Simulation summary

ZnRhTe (F4̄3m), +2.4% biaxial strain in the (110) plane by r2SCAN → mass density 8.446 g cm⁻³, mean nearest-neighbour (NN) spacing 2.650 Å, distance from rhodium to the closest atom in its first coordination shell 2.647 Å, maximum distance from Rh to its first-shell neighbors 2.685 Å, out-of-plane strain normal to (110) -3.626 %